DFT results

Within r2SCAN on HSE06 geometries, the (O_N–Fe_Ga) defect complex in GaN (charge 0, spin 2, about Cs symmetry, nucleus: Ga with 4 N at 1.91 to 1.96 Å, 3.2 Å from the atom with the most spin, mean of 2 alike) is found to have an e²qQ/h for ⁶⁹Ga of -8.74 MHz and a N↑ − N↓ in the atom's Voronoi cell of 0.009 electrons.